With r²SCAN, we obtain for Y3Tl (Pm-3m) a computed band gap of 0.00 eV.

With r2SCAN+rVV10, we obtain for Cs4SrBr6 (R-3c) a bulk modulus B of 14 GPa.

With GGA-PBEsol, we obtain for Mo3Si4 (I4/mmm) a formation enthalpy of -0.53 eV/atom.

Calculations on Rb24SrCd7I40 (I-4m2) with HSEsol yield a volume per atom of 44.0 Å3/atom.

Calculations on Nb3Ni2Si(111) surface (Fd-3m) with RPA, on RPBE's structures yield an OH adsorption energy (RPA) of -2.45 eV.

Calculations on interstitial Mn in Na2CdGe2Se6 (Cc) with r2SCAN+rVV10 (remark: with the framework broken) yield a binding energy for single-Mn insertion of 0.08 eV.

With r²SCAN, we obtain for ErAgPb (P-62m) a density ρ of 11.12 g/cm³, a decomposition energy (negative if stable) of 22 meV per atom and a D(E_F) of 0.12 per eV per atom.

With LDA, we obtain for TiNb7(100) surface (I4/mmm) a surface energy σ of 2.33 J m⁻².

With r2SCAN+U+rVV10, we obtain for the (010) surface of Ba4CaCu2O6(CO3) (Amm2) a surface energy σ of 1.01 J m⁻².

With r2SCAN+rVV10, we obtain for MgHgCd2Se4(001) surface (I-42m) a surface energy σ of 0.59 J m⁻².

Calculations on LaYTa2(PO4)4(SO4)2 (P1) with HSE yield a magnetic moment per atom of 0.00 μB/atom.

Calculations on NaPd2Si2 (I4/mmm) with r²SCAN yield a formation enthalpy of -0.49 eV/atom.

With r2SCAN+rVV10, we obtain for petzite Ag3AuTe2 a formation enthalpy of -0.08 eV/atom.

With r²SCAN, we obtain for Sr2ZnSi3 (Fmmm) a mean energy for a set of vacant lattice sites of 1.31 eV.

With r²SCAN, we obtain for Pd4SiSb(001) surface (Pnma) a surface energy σ of 0.89 J m⁻².

With r²SCAN, we obtain for Ni7Pt (Fm-3m) a largest site-resolved magnetic moment of 0.92 Bohr magnetons, a μ_0M of 0.72 T, a magnitude of the spin polarization at the Fermi level of 73 % and an energy by which FM order is favored over the best competing order of 65 meV per magnetic atom.

Calculations on Tb6AuTe5 (C2/m) with r²SCAN yield a rigidity modulus of 35 GPa and a Young's modulus of elasticity of 88 GPa.

Calculations on BiSc4Se3 (Pmmm) with GGA-PBEsol yield a bulk modulus B of 82 GPa.

Calculations on CoNiB (Fmmm) with r²SCAN yield a formation enthalpy of -0.22 eV/atom.

With r2SCAN+rVV10, we obtain for HgBeTe2 (I-42d) an ε_static (point-charge screening) of 14.7.

With r²SCAN, we obtain for rock salt thorium monocarbide a magnetic moment per atom of 0.00 μB/atom.

Calculations on the (100) surface of sulvanite-type Cu3TaS4 (P-43m) with HSE06, as a correction to r2SCAN yield a HSE06 ionization potential of the most stable surface of 5.28 eV and an electron affinity χ calculated with HSE06 of 2.30 eV.

Calculations on SmBiTe3 (R3m) with r2SCAN+rVV10 yield a formation enthalpy of -0.95 eV/atom.

With r²SCAN, we obtain for ordered Ba0.75Sr0.25O (Pm-3m) a volume per atom of 20.4 Å3/atom.